Relaxed structures from a DFT study of interstitial O at the As core of the 30° Shockley partial in BAs (F-43m)

They can include metastable forms and reference structures, such as a clean host or a free molecule. Learned potentials proposed many of the starting structures, and made any amorphous part.

The defect in the dipole's cell (As288B288O, charge -1, net moment 1 μB), relaxed in r2SCAN:
577
Lattice="18.0959 -16.6167 0.8433 17.1672 16.6167 -0.6945 0 0 13.5337" pbc="T T T"
As 10.545 7.95 -0.275
B 12.522 8.632 -0.168
B 24.261 8.651 -0.204
As 12.543 10.716 -0.15
As 14.516 5.167 -0.091
As 20.403 5.181 -0.083
B 16.478 5.859 -0.075
B 22.34 5.882 -0.131
As 16.462 7.933 -0.097
As 22.321 7.945 -0.141
B 18.419 8.624 -0.094
As 18.427 10.697 -0.076
B 14.52 11.395 -0.086
B 20.381 11.388 -0.095
As 18.524 2.413 0.001
B 14.543 3.096 0.014
B 20.455 3.112 -0.035
As 14.568 13.47 -0.022
As 20.414 13.461 -0.046
B 16.54 14.165 0.001
As 16.683 -0.356 0.118
B 18.608 0.341 0.085
As 12.562 2.384 0.053
As 14.831 -3.128 0.225
B 16.766 -2.428 0.19
B 22.656 -2.403 0.22
B 12.751 0.324 0.172
B 10.912 -2.424 0.323
As 10.805 -0.326 0.282
B 9.037 -5.237 0.429
As 9.012 -3.175 0.437
As 26.686 -3.014 0.414
As 7.09 -5.916 0.508
B 26.677 -5.124 0.455
B 5.2 -2.469 0.605
As 5.306 -0.378 0.705
B 28.707 -2.375 0.769
B 3.378 0.342 0.786
O 8.604 2.857 0.797
As 3.474 2.437 0.929
B 5.422 3.122 0.943
As 34.756 -0.357 0.96
B 32.845 0.35 1.011
As 5.549 5.212 1.073
As 28.852 -0.296 1.151
B 7.522 5.958 1.187
B 29.112 3.183 1.294
As 29.137 5.231 1.325
B 25.252 5.914 1.447
B 9.55 8.667 1.37
As 27.18 2.523 1.488
As 11.54 5.131 1.521
As 23.324 5.196 1.546
As 13.509 7.931 1.545
As 25.24 7.962 1.454
B 23.364 3.13 1.589
As 17.478 5.173 1.623
B 13.516 5.846 1.574
B 19.422 5.866 1.608
As 19.399 7.934 1.593
B 15.478 8.622 1.588
B 21.344 8.624 1.563
As 15.492 10.7 1.607
As 21.343 10.686 1.581
B 17.457 11.391 1.625
B 21.539 0.351 1.737
As 15.61 2.404 1.7
As 21.442 2.423 1.657
B 17.543 3.103 1.679
As 17.498 13.466 1.68
B 19.458 14.163 1.669
As 15.779 -14.176 1.843
B 17.732 -13.474 1.823
As 13.786 -0.376 1.844
As 19.609 -0.349 1.777
As 25.398 -0.293 1.754
B 15.706 0.332 1.8
B 11.671 3.052 1.835
As 17.785 -11.403 1.888
B 19.743 -10.708 1.892
As 19.769 -8.634 1.929
B 15.864 -7.948 1.944
As 15.853 -5.882 1.944
B 17.798 -5.187 1.925
As 17.758 -3.117 1.889
B 13.853 -2.448 1.917
B 19.701 -2.42 1.877
B 13.911 -10.702 1.954
As 13.919 -8.641 1.98
B 21.731 -7.94 1.961
As 21.731 -5.864 1.959
B 11.954 -5.227 2.001
B 23.693 -5.162 2.017
As 11.928 -3.165 1.976
As 23.665 -3.086 1.96
B 25.619 -2.356 2.017
As 25.657 -8.601 2.072
B 10.027 -7.986 2.074
As 10.02 -5.941 2.082
B 9.899 0.207 2.114
B 8.299 3.141 2.143
As 27.673 -5.851 2.196
B 6.118 -5.25 2.227
B 8.057 -2.556 2.187
B 27.166 0.571 2.173
As 6.124 -3.198 2.271
B 29.661 -5.195 2.371
As 29.703 -3.115 2.446
B 6.245 0.329 2.421
B 31.706 -2.444 2.521
As 8.06 -0.556 2.525
As 2.387 -0.358 2.469
B 0.462 0.346 2.526
As 9.942 2.169 2.625
As 6.408 2.4 2.596
As 31.897 -0.358 2.689
B 30.022 0.346 2.773
As 30.075 2.449 2.924
As 8.518 5.169 2.859
B 28.166 5.925 3.038
B 26.207 3.289 3.141
As 26.206 5.293 3.136
B 10.521 5.836 3.129
As 10.542 7.939 3.106
As 22.323 7.935 3.241
B 12.521 8.628 3.216
B 24.266 8.621 3.179
As 12.539 10.716 3.235
As 24.328 2.46 3.284
B 20.462 3.108 3.349
As 14.548 5.168 3.291
As 20.408 5.177 3.3
B 16.496 5.867 3.306
B 22.345 5.874 3.252
As 16.47 7.937 3.284
B 18.424 8.628 3.288
As 18.429 10.698 3.306
B 14.517 11.394 3.301
B 20.381 11.388 3.288
As 20.409 13.46 3.338
B 24.364 0.37 3.394
As 18.533 2.411 3.387
B 14.699 3.097 3.404
As 14.563 13.471 3.368
B 16.538 14.164 3.39
As 18.684 -14.179 3.501
B 20.654 -13.479 3.503
As 16.696 -0.359 3.502
As 22.481 -0.333 3.466
B 18.626 0.34 3.468
As 12.814 2.378 3.46
B 14.84 -13.468 3.565
As 14.874 -11.4 3.623
As 20.715 -11.404 3.578
B 16.822 -10.708 3.596
B 22.689 -10.718 3.621
As 16.838 -8.638 3.628
B 18.791 -7.945 3.622
As 18.783 -5.875 3.622
B 14.873 -5.198 3.641
B 20.736 -5.181 3.636
As 14.837 -3.132 3.612
As 20.696 -3.11 3.591
B 16.771 -2.429 3.575
B 22.642 -2.402 3.609
B 12.854 0.285 3.555
As 22.719 -8.633 3.664
B 12.945 -7.956 3.686
As 12.934 -5.899 3.69
As 24.703 -5.844 3.743
B 10.986 -2.573 3.714
As 10.989 -0.545 3.682
As 11.001 -8.646 3.753
B 24.691 -7.935 3.754
B 9.056 -5.31 3.805
B 26.683 -5.136 3.839
As 9.058 -3.289 3.814
As 26.7 -3.031 3.793
As 7.096 -5.945 3.89
B 5.187 -2.466 3.991
B 27.228 0.566 3.997
B 28.733 -2.394 4.131
As 5.249 -0.366 4.103
B 3.352 0.347 4.181
As 3.543 2.431 4.336
As 34.749 -0.358 4.366
As 28.982 -0.321 4.412
B 32.825 0.347 4.42
B 5.558 3.111 4.364
As 5.581 5.185 4.47
B 29.128 3.192 4.641
B 7.571 5.821 4.586
As 27.21 2.514 4.717
As 29.141 5.235 4.696
B 9.558 8.654 4.756
As 11.582 5.141 4.891
As 23.321 5.198 4.94
B 25.25 5.916 4.862
As 13.521 7.935 4.924
As 25.24 7.962 4.864
B 21.347 8.625 4.945
As 25.526 -0.278 5.014
B 23.359 3.132 4.981
As 17.485 5.175 5.011
B 13.542 5.856 4.953
B 19.427 5.868 4.993
As 19.401 7.936 4.976
B 15.486 8.625 4.97
As 15.497 10.7 4.99
As 21.346 10.688 4.962
B 17.46 11.39 5.007
B 21.521 0.352 5.146
As 9.995 2.179 5.062
As 15.652 2.403 5.117
As 21.439 2.424 5.052
B 11.821 3.066 5.117
B 17.57 3.103 5.083
As 17.502 13.463 5.063
B 19.46 14.162 5.052
As 15.775 -14.177 5.234
B 17.732 -13.477 5.213
As 8.114 -0.566 5.244
As 19.601 -0.349 5.182
B 15.727 0.328 5.199
As 17.786 -11.404 5.274
B 13.913 -10.698 5.334
B 19.748 -10.711 5.278
As 19.771 -8.635 5.314
B 15.864 -7.947 5.328
B 21.736 -7.943 5.346
As 15.853 -5.881 5.33
As 21.736 -5.863 5.342
B 17.797 -5.186 5.31
As 17.758 -3.117 5.276
As 23.678 -3.075 5.338
B 13.865 -2.46 5.316
B 19.699 -2.42 5.265
As 13.81 -0.39 5.258
B 10.005 0.165 5.344
As 13.92 -8.639 5.365
B 11.964 -5.248 5.411
B 23.701 -5.158 5.399
As 11.948 -3.201 5.401
B 25.644 -2.343 5.38
As 25.689 -8.677 5.465
B 10.026 -7.988 5.475
As 10.023 -5.945 5.489
B 8.083 -2.574 5.504
As 27.669 -5.858 5.581
B 6.123 -5.249 5.603
As 6.137 -3.195 5.64
B 29.654 -5.194 5.759
As 29.69 -3.107 5.84
B 6.344 0.312 5.79
B 31.687 -2.438 5.912
As 2.39 -0.361 5.858
B 0.479 0.346 5.91
As 31.8 -0.346 6.1
As 6.577 2.378 6.051
B 29.851 0.381 6.192
As 30.023 2.463 6.312
As 8.591 5.116 6.34
B 8.613 3.006 6.368
B 28.174 5.901 6.421
B 26.268 3.117 6.513
As 26.241 5.199 6.513
B 10.562 5.84 6.521
As 10.554 7.94 6.484
B 22.342 5.881 6.638
As 22.322 7.944 6.626
B 12.529 8.628 6.595
B 24.261 8.648 6.563
As 12.544 10.713 6.614
B 24.514 0.383 6.742
As 24.35 2.442 6.66
B 20.464 3.113 6.742
As 14.545 5.17 6.678
As 20.406 5.182 6.687
B 16.495 5.867 6.692
As 16.47 7.938 6.669
B 18.425 8.628 6.672
As 18.431 10.699 6.69
B 14.521 11.393 6.679
B 20.385 11.389 6.671
As 14.567 13.468 6.744
As 20.418 13.462 6.718
As 22.561 -0.332 6.826
As 12.743 2.385 6.824
As 18.541 2.413 6.785
B 14.659 3.098 6.793
B 16.539 14.164 6.766
As 18.7 -14.179 6.878
B 14.813 -13.473 6.949
B 20.676 -13.478 6.883
As 16.699 -0.36 6.899
B 12.809 0.303 6.938
B 18.618 0.341 6.86
As 14.863 -11.402 7.007
As 20.726 -11.405 6.96
B 16.816 -10.709 6.977
B 22.704 -10.725 7.004
As 16.835 -8.638 7.011
As 22.725 -8.64 7.045
B 18.789 -7.944 7.004
As 18.783 -5.872 7.005
B 14.874 -5.202 7.032
B 20.738 -5.177 7.017
As 14.842 -3.136 7.006
As 20.702 -3.104 6.972
B 16.774 -2.431 6.965
B 22.654 -2.4 6.987
As 10.897 -0.462 7.048
As 11.002 -8.666 7.139
B 12.946 -7.968 7.079
B 24.702 -7.958 7.129
As 12.938 -5.912 7.088
As 24.706 -5.854 7.119
B 10.96 -2.51 7.094
B 9.041 -5.252 7.193
B 26.679 -5.132 7.223
As 9.029 -3.198 7.202
As 26.685 -3.018 7.181
As 7.092 -5.922 7.276
B 5.206 -2.47 7.372
B 28.705 -2.377 7.535
As 5.32 -0.378 7.474
B 3.391 0.339 7.545
As 34.753 -0.359 7.723
As 3.553 2.427 7.71
B 32.843 0.349 7.775
B 5.57 3.107 7.752
As 28.85 -0.298 7.917
As 5.591 5.188 7.854
B 7.582 5.841 7.995
B 29.109 3.183 8.06
As 29.135 5.231 8.093
B 9.563 8.657 8.134
B 25.253 5.915 8.215
As 25.241 7.963 8.223
As 9.648 2.338 8.253
As 27.178 2.523 8.255
As 11.563 5.158 8.269
As 23.324 5.197 8.316
B 13.531 5.859 8.339
As 13.516 7.939 8.309
B 21.345 8.624 8.33
As 21.343 10.686 8.348
As 21.445 2.424 8.432
B 11.622 3.077 8.397
B 23.366 3.131 8.36
As 17.48 5.175 8.397
B 19.424 5.868 8.379
As 19.399 7.935 8.362
B 15.483 8.627 8.354
As 15.494 10.703 8.374
B 17.458 11.392 8.39
As 17.498 13.467 8.445
B 19.457 14.163 8.432
As 25.399 -0.293 8.52
B 21.54 0.353 8.509
As 15.621 2.408 8.497
B 17.551 3.105 8.469
As 15.776 -14.176 8.603
B 17.727 -13.474 8.579
B 19.702 -2.419 8.647
As 13.791 -0.372 8.63
As 19.612 -0.348 8.552
B 15.711 0.334 8.579
As 17.785 -11.402 8.65
B 13.909 -10.702 8.724
B 19.744 -10.707 8.652
As 19.769 -8.633 8.692
B 15.863 -7.948 8.714
B 21.732 -7.94 8.721
As 15.853 -5.881 8.718
As 21.732 -5.864 8.721
B 17.798 -5.185 8.695
As 17.76 -3.116 8.663
As 23.665 -3.085 8.72
B 13.854 -2.444 8.695
B 9.831 0.291 8.659
As 13.918 -8.642 8.755
B 10.026 -7.982 8.845
B 11.955 -5.224 8.789
B 23.694 -5.161 8.773
As 11.93 -3.163 8.774
B 25.619 -2.356 8.781
As 25.69 -8.664 8.851
As 10.02 -5.935 8.858
B 8.055 -2.555 8.934
B 27.166 0.571 8.94
As 27.675 -5.857 8.959
B 6.118 -5.25 8.993
As 6.124 -3.199 9.036
B 29.662 -5.198 9.136
As 29.703 -3.117 9.211
As 8.057 -0.549 9.198
As 2.385 -0.359 9.227
B 6.249 0.332 9.201
B 31.706 -2.445 9.287
B 0.46 0.346 9.282
As 31.897 -0.359 9.454
B 30.023 0.345 9.538
As 6.507 2.399 9.47
As 30.074 2.448 9.688
B 8.548 3.04 9.818
As 8.557 5.153 9.752
B 28.166 5.928 9.807
B 26.21 3.29 9.909
As 26.207 5.294 9.904
B 10.543 5.852 9.907
As 10.547 7.95 9.87
B 24.267 8.627 9.947
B 22.346 5.876 10.021
As 22.323 7.938 10.01
B 12.524 8.633 9.982
As 12.541 10.72 10.002
As 24.332 2.461 10.052
B 14.578 3.101 10.148
B 20.46 3.11 10.125
As 14.526 5.173 10.059
As 20.407 5.178 10.07
B 16.483 5.864 10.075
As 16.464 7.936 10.053
B 18.42 8.626 10.056
As 18.426 10.697 10.073
B 14.519 11.397 10.067
B 20.378 11.387 10.054
As 14.564 13.473 10.135
As 20.405 13.458 10.102
As 18.677 -14.178 10.245
B 20.64 -13.475 10.241
As 22.483 -0.333 10.232
B 18.622 0.342 10.242
B 24.366 0.37 10.162
As 12.622 2.398 10.158
As 18.527 2.413 10.167
B 16.539 14.165 10.156
B 14.837 -13.469 10.327
As 20.713 -11.4 10.332
B 16.767 -2.425 10.348
As 16.688 -0.354 10.28
B 12.791 0.329 10.299
As 14.874 -11.402 10.388
B 16.821 -10.708 10.358
B 22.686 -10.708 10.373
As 16.838 -8.639 10.393
As 22.718 -8.625 10.418
B 18.79 -7.944 10.386
As 18.783 -5.874 10.388
B 14.869 -5.191 10.415
B 20.736 -5.18 10.399
As 14.831 -3.123 10.388
As 20.698 -3.11 10.357
B 22.643 -2.401 10.372
As 10.88 -0.364 10.386
As 11 -8.642 10.523
B 12.943 -7.951 10.462
B 24.689 -7.92 10.496
As 12.93 -5.889 10.47
As 24.702 -5.834 10.489
B 10.932 -2.456 10.458
B 9.053 -5.284 10.575
B 26.684 -5.134 10.6
As 9.04 -3.253 10.58
As 26.701 -3.029 10.557
As 7.096 -5.936 10.658
B 5.179 -2.465 10.754
B 27.229 0.566 10.763
B 28.734 -2.393 10.897
As 5.23 -0.366 10.865
B 3.336 0.35 10.936
As 34.75 -0.358 11.129
As 3.474 2.443 11.071
B 5.432 3.136 11.094
As 28.984 -0.321 11.178
B 32.826 0.346 11.184
As 5.55 5.219 11.223
B 7.525 5.951 11.336
B 29.132 3.191 11.408
As 27.214 2.514 11.485
As 29.143 5.235 11.462
B 9.553 8.669 11.518
B 25.252 5.92 11.63
As 25.24 7.967 11.631
As 9.575 2.405 11.654
B 23.362 3.133 11.749
As 11.549 5.168 11.653
As 23.323 5.199 11.708
B 13.52 5.859 11.724
As 13.512 7.938 11.694
As 19.396 7.934 11.743
B 15.48 8.625 11.738
B 21.343 8.625 11.712
As 21.343 10.688 11.729
As 25.528 -0.278 11.78
As 21.442 2.424 11.819
B 11.559 3.093 11.794
B 17.516 3.103 11.844
As 17.47 5.173 11.778
B 19.418 5.866 11.76
As 15.494 10.699 11.757
B 17.458 11.39 11.775
As 17.5 13.463 11.83
B 19.457 14.162 11.819
As 19.601 -0.349 11.949
B 21.522 0.351 11.913
As 15.563 2.408 11.869
As 15.771 -14.178 11.993
B 17.724 -13.476 11.966
As 17.782 -11.404 12.034
B 19.741 -10.706 12.035
As 17.758 -3.117 12.043
B 19.7 -2.42 12.031
As 8.052 -0.536 12.046
As 13.752 -0.357 12.012
B 15.685 0.338 11.961
B 13.915 -10.7 12.1
As 13.921 -8.641 12.131
As 19.769 -8.632 12.075
B 15.865 -7.947 12.094
B 21.732 -7.935 12.104
As 15.853 -5.881 12.097
As 21.735 -5.858 12.104
B 17.798 -5.186 12.076
As 23.678 -3.071 12.099
B 13.838 -2.43 12.077
B 25.646 -2.343 12.145
B 9.848 0.357 12.057
As 25.66 -8.6 12.21
B 10.025 -7.976 12.242
B 11.943 -5.199 12.172
B 23.699 -5.15 12.154
As 11.905 -3.122 12.153
As 10.015 -5.926 12.255
As 27.671 -5.848 12.347
B 8.059 -2.544 12.276
B 6.118 -5.245 12.37
As 6.126 -3.191 12.406
B 29.656 -5.188 12.526
B 6.284 0.338 12.548
As 29.692 -3.104 12.607
As 2.386 -0.36 12.623
B 31.689 -2.436 12.679
B 0.475 0.347 12.676
As 6.365 2.433 12.739
As 31.803 -0.345 12.867
B 29.854 0.381 12.959
B 8.287 3.235 13.037
As 8.485 5.292 13.035
As 30.027 2.463 13.079
B 28.176 5.902 13.186
B 26.271 3.117 13.28
As 26.243 5.199 13.279
B 10.517 5.85 13.279
As 24.353 2.441 13.426
B 24.515 0.382 13.509
As 18.674 -14.176 13.637
B 20.625 -13.471 13.633
As 22.563 -0.335 13.593
B 14.819 -13.475 13.717
As 20.705 -11.398 13.72
B 16.818 -10.711 13.744
As 20.704 -3.106 13.739
As 14.866 -11.404 13.773
B 22.674 -10.701 13.76
As 16.837 -8.64 13.777
As 22.712 -8.62 13.806
B 12.944 -7.962 13.835
B 18.791 -7.946 13.771
As 12.932 -5.9 13.837
As 18.785 -5.874 13.771
B 14.87 -5.197 13.79
B 20.74 -5.179 13.784
As 11.003 -8.664 13.902
B 24.68 -7.907 13.886
As 24.696 -5.826 13.88
